When Ti₃C₂N (space group Immm) is calculated with DFT-r2SCAN, the mean on site force constant (Ti) is 259 N/m, the mean on site force constant (C) is 265 N/m and the mean on site force constant (N) is 226 N/m.